According to a dielectric-dependent hybrid+SOC, the interface of KTaO<sub>3</sub> with Ca<sub>0.5</sub>Pb<sub>0.5</sub>SnO<sub>3</sub>, coherently strained to (001)-oriented Sr<sub>0.5</sub>Pb<sub>0.5</sub>SnO<sub>3</sub> (remark: this method failed a lab check: barrier for electrons) has a CBO (Ca<sub>0.5</sub>Pb<sub>0.5</sub>SnO<sub>3</sub> relative to KTaO<sub>3</sub>) of 0.187 eV.
At the r2SCAN+rVV10 with HSE06 band edges level, Pnma NdGaO3(001) on I-42d CuInS2(110) (remark: 4f levels left out) shows a VBO (NdGaO<sub>3</sub> relative to CuInS<sub>2</sub>) of -2.36 eV and a CBO (NdGaO<sub>3</sub> relative to CuInS<sub>2</sub>) of 2.13 eV.
At the r2SCAN+rVV10 level, a NbO (110)/YGe (010) stack shows a separation work of 2.13 J/m², a shortest interfacial contact distance of 2.18 angstrom and a contact potential difference of -0.0236 eV.
According to r2SCAN+rVV10, a CaF<sub>2</sub> (110)/Mg<sub>2</sub>Sn (110) stack has a separation work of 0.715 J/m², a shortest interfacial contact distance of 2.02 angstrom and an interface dipole of -2.97 eV.
According to r2SCAN+rVV10, an AlInP<sub>2</sub> (100) [zincblende (110)]/CaCl<sub>2</sub> (100) stack has a separation work of 0.712 J/m², a shortest interfacial contact distance of 2.24 angstrom and an interface dipole of -0.0738 eV.
According to r2SCAN+rVV10 with HSE06 band edges, CdP<sub>2</sub> (100) covered by IrO<sub>2</sub> (100) (remark: this method failed a lab check: a barrier's change between two metals on one substrate) has an n-type Schottky barrier of 1.25 eV and a p-type Schottky barrier of 0.868 eV.
According to HSE06 with r2SCAN's spin-orbit shift, the 2D heterostructure MoTe<sub>2</sub>/HfS<sub>2</sub> has a theoretical band gap of HfS<sub>2</sub> of 2.01 eV and a theoretical band gap of MoTe<sub>2</sub> of 1.37 eV.
According to HSE06 with r2SCAN's spin-orbit shift, the 2D heterostructure MgPSe<sub>3</sub>/ZnPS<sub>3</sub> has a theoretical band gap of ZnPS<sub>3</sub> of 3.43 eV and a theoretical band gap of MgPSe<sub>3</sub> of 3.04 eV.
At the r2SCAN+rVV10 level, P6222 NbGe2(0001) on Fm-3m Cu(111) shows a separation work of 3.31 J/m², a shortest interfacial contact distance of 2.47 angstrom and a contact potential difference of -0.517 eV.
At the r2SCAN+rVV10 level, Cc Cu2SiS3(010) on Cmcm Gd3NbO7(100) shows a separation work of 1.69 J/m², a shortest interfacial contact distance of 1.63 angstrom and an interface dipole of 3.27 eV.
At the HSE06+SOC level, In0.1875Al0.125Ga0.6875N/Al0.5Ga0.5N on GaN(0001) (remark: this method failed a lab check: barrier for holes) shows a VBO (In<sub>0.1875</sub>Al<sub>0.125</sub>Ga<sub>0.6875</sub>N relative to Al<sub>0.5</sub>Ga<sub>0.5</sub>N) of 0.436 eV.
At the DFT (r2SCAN) level, titanium phosphide [P6<sub>3</sub>/mmc, No. 194] shows a bulk modulus B of 146 GPa.
At the DFT (r2SCAN) level, Rh2Si on Si(110) shows a γ<sub>int</sub> of 0.129 J/m².
According to r2SCAN+rVV10 with HSE06 band edges, GaF<sub>3</sub> (01-12) covered by Mg (10-10) (remark: this method failed a lab check: a barrier's change between two metals on one substrate) has an n-type Schottky barrier of 0.198 eV and a p-type Schottky barrier of 7.56 eV.
According to DFT (r2SCAN), ScHfZr [Cmcm] has a net magnetic moment μ of 0.00 Bohr magnetons per atom.
At the r2SCAN+rVV10 with HSE06 band edges level, CaMg<sub>2</sub>Sb<sub>2</sub> (0001) on top of Al<sub>2</sub>Ge<sub>2</sub>O<sub>7</sub> (100) shows a VBO (CaMg<sub>2</sub>Sb<sub>2</sub> relative to Al<sub>2</sub>Ge<sub>2</sub>O<sub>7</sub>) of 3.84 eV and a CBO (CaMg<sub>2</sub>Sb<sub>2</sub> relative to Al<sub>2</sub>Ge<sub>2</sub>O<sub>7</sub>) of -0.642 eV.